Computed values

Ti on the Al site at the coincidence interface between Al3Sc(111) and N-terminated TaN(0001) in the WC structure (one solute atom per 0.87 nm², matched at 1:4 surface cells, rotated by 0°, TaN strained by -1.6% and -1.6%) was studied in RPBE (remark: not checked against measurements; an idealized interface, with no sites tried inside the TaN; a lower, rearranged form isn't counted), where its impurity segregation energy at the most favourable site with respect to a substitutional lattice site in bulk Al3Sc (negative = exothermic) equals -1.23 eV.

Ti substituting for Sc at the coincidence interface of Al3Sc(111) with O-terminated α-quartz SiO2(0001) (one solute atom per 0.87 nm², matched at 3:4 surface cells, rotated by 30°, SiO2 strained by 1.7% and 1.7%) was studied in r²SCAN (remark: not checked against measurements; an idealized interface, with no sites tried inside the SiO2; the partner has distorted; a lower structure may exist), where its impurity segregation energy at the most favourable site with respect to a substitutional lattice site in bulk Al3Sc (negative = exothermic) equals -0.20 eV.

Al3Sc (L12, Cu3Au structure type), Σ5 (310)[001] symmetric tilt GB, Mg on Al site (substituting on the most open Al site, one solute atom per 1.06 nm²) was studied in r²SCAN (remark: not checked against measurements), where its energy change on moving the solute from a substitutional site in bulk Al3Sc to the segregation site equals 0.03 eV.

substitutional P on the Sc sublattice at the Al3Sc(111)/N-terminated wurtzite AlN(000-1) coincidence interface (one solute atom per 1.16 nm², matched at 4:13 surface cells, rotated by 13.9°, AlN strained by 3.2% and 3.2%) was studied in PBEsol (remark: not checked against measurements; an idealized interface, with no sites tried inside the AlN; the solute relaxes over 1 Å off that site), where its impurity segregation energy at the most favourable site with respect to a substitutional lattice site in bulk Al3Sc (negative = exothermic) equals -1.51 eV.

Within r²SCAN, Si substituting for Al at the coincidence interface of Al3Sc(111) with Si-terminated 3C-SiC(111) (substituting on the most compressed Al site, one solute atom per 1.16 nm², matched at 4:13 surface cells, rotated by 13.9°, SiC strained by 4.1% and 4.1%) (remark: not checked against measurements; an idealized interface, with no sites tried inside the SiC) is found to have an energy change on moving the solute from a substitutional site in bulk Al3Sc to the segregation site of -0.32 eV.